Computed values

| compound | system | theory | remark | result |
|---|---|---|---|---|
| amorphous In-Ga-Zn oxide (In:Ga:Zn = 5:1:3) | In atom (bonded to 5 O; 3.52 Å from the defect) at interstitial H (charge -1; as a hydroxyl; nearest metals Zn at 2.4 Å, Zn at 2.5 Å, In at 2.7 Å, In at 3.0 Å and Zn at 3.1 Å) | r²SCAN | not checked against measurements; a learned potential made the glass; it may ionize in a larger cell; metals trap two of the electrons, and in HSE06 such forms are almost never as stable as charge +1; without the cell's charged background, about 0.2 eV higher per unit of positive charge; with the core hole its sign may differ | In 1s XPS binding energy shift (initial-state approximation) referenced to the mean of all In sites in the defect-free film -0.11 eV; initial-state In 1s core-level binding energy shift relative to the same atom in the defect-free structure 0.06 eV |
| fluorinated anatase-phase TiO<sub>2</sub>(001) with 4.7 nm⁻² of terminal F | etch step HF(g) → F (on 1 Ti) + H (on 1 O), with the surface's Ti-F formed (HF splitting its H-F bond, starting over Ti and O), 1.28 nm² cell | transition-state theory on HSE06-D3(BJ)//r²SCAN+rVV10 | not checked against measurements | log10 of the rate per vacant site in s⁻¹ for barrier crossing from the gas phase, 1 Torr and 250 °C 4.3; log10 of the rate per vacant site in s⁻¹ for barrier crossing from the gas phase, 1 Torr and 600 °C 3.9; log10 k<sub>ads</sub>→TS (s⁻¹) at 25 °C, adsorbed state as reactant 10.8; log10 k<sub>ads</sub>→TS (s⁻¹) at 250 °C, adsorbed state as reactant 11.5 |